Computed values

Compound; Space group; Method; Resistivity temperature coefficient α at 300 K [% per K]; Electrical resistivity at 77 K [uOhm cm]; 8 nm wire resistivity at 300 K along the best of three axes [uOhm cm]; Current-weighted carrier mean free path ℓ (300 K) [nm]; Drude relaxation time at 300 K [fs]; Electronic part of the thermal conductivity at 300 K derived from the electrical resistivity via the W–F law [W/m-K]
orthorhombic ScGe; Cmcm, No. 63; r2SCAN; 0.38; 2.7; 17; 8.3; 14; 34